SiSn [I-4], -0.8% biaxial strain in the (001) plane by DFT (PBEsol) -> calculated band gap 0.37 eV
Hf₂ZrScNb₄ [Cmm2], Cmm2 order with 67% unlike pairs by DFT (r2SCAN) -> density of states within about 0.4 eV of the Fermi energy 1.323 states/eV per atom, energy difference ΔE with respect to the Cmm2 arrangement having 0% dissimilar-atom pairs 3.926 meV atom⁻¹